DFT results

## TiAuZnAl in Pmmm
HSE results
E_f: -0.4 eV atom⁻¹

## Fe2P-type palladium silicide
mBEEF results
remark: doubtful: it includes the strain energy of another functional's geometry
E_f: -0.8 eV atom⁻¹
expt.: formation enthalpy = -240.2 kJ/mol

## monoclinic HfSnSe4 in #12
r2SCAN+D3(BJ) results
E_f: -0.9 eV atom⁻¹

## rhombohedral CsRhTe2 in #166
LDA results
remark: doubtful: it includes the strain energy of another functional's geometry
E_f: -0.6 eV atom⁻¹

## BaHfP2 in R-3m
GGA-PBEsol results
E_f: -1.2 eV atom⁻¹

## orthorhombic MgYNO in #26
LDA results
E_f: -2.4 eV atom⁻¹

## monoclinic ordered Hf1.75Zr0.25Al in #8
PET-OMat-S (machine-learned potential) results
E_f: -0.2 eV atom⁻¹

## cubic Ir7Sn in #225
PET-MAD-S 1.6 (machine-learned potential) results
E_f: 0.0 eV atom⁻¹

## monoclinic CdMg3ZnS2Te3 in #8
GGA-PBEsol results
E_f: -0.8 eV atom⁻¹

## monoclinic Zr2NiS4 in #8
N12 results
E_f: -1.3 eV atom⁻¹

## MgHg2ZnTe4 in Pmm2
GGA-PBEsol results
E_f: -0.4 eV atom⁻¹

## cubic HfRuIrAl in #216
rev-vdW-DF2 results
E_f: -1.0 eV atom⁻¹

## rhombohedral SrBi2HfO6 in #146
MACE-MPA-0 (machine-learned potential) results
E_f: -2.4 eV atom⁻¹

## cubic W3Ru in #223
PET-OMAD-S (machine-learned potential) results
E_f: 0.1 eV atom⁻¹

## Pt5InGe in P4/mmm
r²SCAN results
E_f: -0.5 eV atom⁻¹

## RuAl2 in P4/mmm
SevenNet-l3i5 (machine-learned potential) results
E_f: -0.6 eV atom⁻¹

## Rb4AuBr3 in Cmmm
MACE-MPA-0 (machine-learned potential) results
E_f: -1.5 eV atom⁻¹

## tetragonal BaNbCuAs2 in #119
r2SCAN-L results
remark: doubtful: it includes the strain energy of another functional's geometry
E_f: -0.7 eV atom⁻¹

## tetragonal nickel gallium sulfide in #82
MACE-MPA-0 (machine-learned potential) results
E_f: -0.5 eV atom⁻¹

## orthorhombic NbMnIrNi in #47
LDA results
remark: doubtful: it includes the strain energy of another functional's geometry
E_f: -0.3 eV atom⁻¹

## monoclinic TaNb3As4O4 in #8
GGA-PBEsol results
E_f: -1.1 eV atom⁻¹

## AgZnPO4 in I-4
r²SCAN results
E_f: -1.8 eV atom⁻¹

## BaSrIrNiO6 in F-43m
HSE results
E_f: -1.8 eV atom⁻¹

## hexagonal Ca4Ta2O9 in #176
LDA results
remark: doubtful: it includes the strain energy of another functional's geometry
E_f: -3.4 eV atom⁻¹

## orthorhombic Bi4O4TeS in #65
OFR2 results
E_f: -1.0 eV atom⁻¹

## tetragonal LaRh2B2P in #139
LDA results
remark: doubtful: it includes the strain energy of another functional's geometry
E_f: -0.6 eV atom⁻¹

## trigonal CrFe2Ir9 in #164
TM results
E_f: -0.1 eV atom⁻¹

## rhombohedral RbSnSb in #160
mBEEF results
E_f: -0.4 eV atom⁻¹

## orthorhombic YAl2N3 in #44
r²SCAN results
E_f: -1.5 eV atom⁻¹

## rhombohedral InAl3BAs5 in #160
GGA-PBEsol results
E_f: -0.1 eV atom⁻¹

## LaIrCoO6 in P312
HSE results
E_f: -1.6 eV atom⁻¹

## monoclinic Cd4SeS2Te in #8
r²SCAN results
E_f: -0.7 eV atom⁻¹